Simulation summary

| Formula | Symmetry | Functional | Result |
|---|---|---|---|
| Cu₃Rb₃As₂ | R-3m | r2SCAN+rVV10 | atomic volume 26 Å^3/atom |
| NiBa₂LiN₂ | Pmmm | r²SCAN | heat of formation -0.5 eV atom⁻¹ |
| Al₂Cu₄Pd | I4/mmm | GGA-PBEsol | ρ_calc 7.85 g/cc; DOS at EF 0.31 per eV per atom |
| Au₂Ba₃O₆ | Pmmm | HSE06 | calculated lowest direct bandgap 3.57 eV |
| PbPtLa | P-62m | r²SCAN | electrical resistivity at 300 K 74 micro-ohm cm |
| GdP5 | P21/m | r²SCAN | largest atomic magnetic moment 7.04 Bohr magnetons; magnetic polarization J 0.00 T; energy by which FM order is favored over the best competing order -2 meV per magnetic atom |
| Nb₂LiN₃ | Immm | r²SCAN | total magnetic moment per atom 0.0 μB per atom |
| OsSr₂H₆ | Fm-3m | the Bethe-Salpeter equation (on r2SCAN's bands) | Bethe-Salpeter binding energy Eb of the first singlet exciton 0.930 eV; exciton singlet–triplet splitting 173.8 meV |